Ga<sub>2</sub>Ti<sub>2</sub>O<sub>7</sub> [P2<sub>1</sub>/c], holes by r2SCAN with spin–orbit coupling => Seebeck coefficient at 300 K and a carrier concentration of 1e+18 cm⁻³ 603 μV/K, Seebeck coefficient at 300 K and a carrier concentration of 1e+19 cm⁻³ 406 μV/K, Seebeck coefficient at 300 K and a carrier concentration of 1e+20 cm⁻³ 217 μV/K, Seebeck coefficient at 300 K and a carrier concentration of 1e+21 cm⁻³ 74 μV/K
YInWO<sub>6</sub> [P4<sub>2</sub>nm], holes by HSE06 with spin–orbit coupling => Seebeck coefficient at 300 K and a carrier concentration of 1e+18 cm⁻³ 600 μV/K, Seebeck coefficient at 300 K and a carrier concentration of 1e+19 cm⁻³ 403 μV/K, Seebeck coefficient at 300 K and a carrier concentration of 1e+20 cm⁻³ 213 μV/K, Seebeck coefficient at 300 K and a carrier concentration of 1e+21 cm⁻³ 62 μV/K
SrCaMgF<sub>6</sub> [P-31c], electrons by r2SCAN with spin–orbit coupling => Seebeck coefficient at 300 K and a carrier concentration of 1e+18 cm⁻³ -420 μV/K, Seebeck coefficient at 300 K and a carrier concentration of 1e+19 cm⁻³ -227 μV/K, Seebeck coefficient at 300 K and a carrier concentration of 1e+20 cm⁻³ -73 μV/K
MgSeO3 [Pnma], holes by r2SCAN with spin–orbit coupling => Seebeck coefficient at 300 K and a carrier concentration of 1e+18 cm⁻³ 670 μV/K, Seebeck coefficient at 300 K and a carrier concentration of 1e+19 cm⁻³ 472 μV/K, Seebeck coefficient at 300 K and a carrier concentration of 1e+20 cm⁻³ 278 μV/K, Seebeck coefficient at 300 K and a carrier concentration of 1e+21 cm⁻³ 107 μV/K
cubic zirconium oxide, holes by HSE06 with spin–orbit coupling => Seebeck coefficient at 300 K and a carrier concentration of 1e+18 cm⁻³ 623 μV/K, Seebeck coefficient at 300 K and a carrier concentration of 1e+19 cm⁻³ 425 μV/K, Seebeck coefficient at 300 K and a carrier concentration of 1e+20 cm⁻³ 233 μV/K, Seebeck coefficient at 300 K and a carrier concentration of 1e+21 cm⁻³ 82 μV/K
PtAu2F6 [P21/c], electrons by HSE06 with spin–orbit coupling => Seebeck coefficient at 300 K and a carrier concentration of 1e+18 cm⁻³ -650 μV/K, Seebeck coefficient at 300 K and a carrier concentration of 1e+19 cm⁻³ -452 μV/K, Seebeck coefficient at 300 K and a carrier concentration of 1e+20 cm⁻³ -258 μV/K, Seebeck coefficient at 300 K and a carrier concentration of 1e+21 cm⁻³ -88 μV/K
CuGeAsS [R3m], holes by r2SCAN with spin–orbit coupling (remark: The undoped crystal's own electrons and holes change the coefficient by 10 μV/K or more up to 10²⁰ per cm³ at 300 K, up to 10²⁰ at 600 K and up to 10²¹ at 900 K, and the second set's often at heavier doping and lower temperature too. Those values, of which some even have their sign reversed, hang on the overlap, and on giving electrons and holes the same relaxation time. r2SCAN can close a real gap. HSE06 gives these bands a gap of 0.40 eV) => Seebeck coefficient at 300 K and a carrier concentration of 1e+18 cm⁻³ -68 μV/K, Seebeck coefficient at 300 K and a carrier concentration of 1e+19 cm⁻³ -51 μV/K, Seebeck coefficient at 300 K and a carrier concentration of 1e+20 cm⁻³ 83 μV/K, Seebeck coefficient at 300 K and a carrier concentration of 1e+21 cm⁻³ 38 μV/K
IrSbTe [P2<sub>1</sub>3], holes by HSE06 with spin–orbit coupling => Seebeck coefficient at 300 K and a carrier concentration of 1e+18 cm⁻³ 542 μV/K, Seebeck coefficient at 300 K and a carrier concentration of 1e+19 cm⁻³ 348 μV/K, Seebeck coefficient at 300 K and a carrier concentration of 1e+20 cm⁻³ 179 μV/K, Seebeck coefficient at 300 K and a carrier concentration of 1e+21 cm⁻³ 67 μV/K
Ca<sub>5</sub>P<sub>8</sub> [C2/m], holes by HSE06 with spin–orbit coupling => Seebeck coefficient at 300 K and a carrier concentration of 1e+18 cm⁻³ 537 μV/K, Seebeck coefficient at 300 K and a carrier concentration of 1e+19 cm⁻³ 341 μV/K, Seebeck coefficient at 300 K and a carrier concentration of 1e+20 cm⁻³ 160 μV/K, Seebeck coefficient at 300 K and a carrier concentration of 1e+21 cm⁻³ 46 μV/K
RbNdO<sub>2</sub> [R-3m], electrons by r2SCAN with spin–orbit coupling => Seebeck coefficient at 300 K and a carrier concentration of 1e+18 cm⁻³ -534 μV/K, Seebeck coefficient at 300 K and a carrier concentration of 1e+19 cm⁻³ -337 μV/K, Seebeck coefficient at 300 K and a carrier concentration of 1e+20 cm⁻³ -155 μV/K, Seebeck coefficient at 300 K and a carrier concentration of 1e+21 cm⁻³ -41 μV/K
Cu<sub>2</sub>ZnGeSe<sub>2</sub>S<sub>2</sub> [Fmm2], electrons by HSE06 with spin–orbit coupling => Seebeck coefficient at 300 K and a carrier concentration of 1e+18 cm⁻³ -266 μV/K, Seebeck coefficient at 300 K and a carrier concentration of 1e+19 cm⁻³ -110 μV/K, Seebeck coefficient at 300 K and a carrier concentration of 1e+20 cm⁻³ -62 μV/K
beta-quartz silicon dioxide, electrons by HSE06 with spin–orbit coupling => Seebeck coefficient at 300 K and a carrier concentration of 1e+18 cm⁻³ -410 μV/K, Seebeck coefficient at 300 K and a carrier concentration of 1e+19 cm⁻³ -219 μV/K, Seebeck coefficient at 300 K and a carrier concentration of 1e+20 cm⁻³ -72 μV/K
rhombohedral lanthanum gallium oxide [R-3c], electrons by r2SCAN with spin–orbit coupling => Seebeck coefficient at 300 K and a carrier concentration of 1e+18 cm⁻³ -402 μV/K, Seebeck coefficient at 300 K and a carrier concentration of 1e+19 cm⁻³ -211 μV/K, Seebeck coefficient at 300 K and a carrier concentration of 1e+20 cm⁻³ -68 μV/K
BaSrOTe [P4/nmm], electrons by HSE06 with spin–orbit coupling => Seebeck coefficient at 300 K and a carrier concentration of 1e+18 cm⁻³ -385 μV/K, Seebeck coefficient at 300 K and a carrier concentration of 1e+19 cm⁻³ -196 μV/K, Seebeck coefficient at 300 K and a carrier concentration of 1e+20 cm⁻³ -62 μV/K
thallium lead triiodide [Cmcm], electrons by r2SCAN with spin–orbit coupling => Seebeck coefficient at 300 K and a carrier concentration of 1e+18 cm⁻³ -360 μV/K, Seebeck coefficient at 300 K and a carrier concentration of 1e+19 cm⁻³ -175 μV/K, Seebeck coefficient at 300 K and a carrier concentration of 1e+20 cm⁻³ -53 μV/K, Seebeck coefficient at 300 K and a carrier concentration of 1e+21 cm⁻³ -48 μV/K
Nb<sub>2</sub>NiRuSn<sub>2</sub> [I-42d], electrons by r2SCAN with spin–orbit coupling (remark: The undoped crystal's own electrons and holes change the coefficient by 10 μV/K or more up to 10¹⁹ per cm³ at 600 K and up to 10²⁰ at 900 K, and the second set's often at heavier doping and lower temperature too. Those values hang on the gap, and on giving electrons and holes the same relaxation time. HSE06 gives these bands a gap of 0.58 eV) => Seebeck coefficient at 300 K and a carrier concentration of 1e+18 cm⁻³ -522 μV/K, Seebeck coefficient at 300 K and a carrier concentration of 1e+19 cm⁻³ -326 μV/K, Seebeck coefficient at 300 K and a carrier concentration of 1e+20 cm⁻³ -148 μV/K, Seebeck coefficient at 300 K and a carrier concentration of 1e+21 cm⁻³ -43 μV/K